## manganese(II) chromate (MnCrO4) (space group P21/c, #14)
r2SCAN+U results
formation energy from the elements: -1.87 eV atom⁻¹